First-principles data

Formula & Symmetry & Theory & Remark & Energy relative to the composition-weighted average of Cs$_{2}$TcFCl$_{5}$ and Tl$_{2}$TcFCl$_{5}$ in their I4mm forms [meV per atom] \\
\hline
TcTlCsFCl$_{5}$ & Imm2 & mBEEF & doubtful: it includes the strain energy of another functional's geometry & 7.753 \\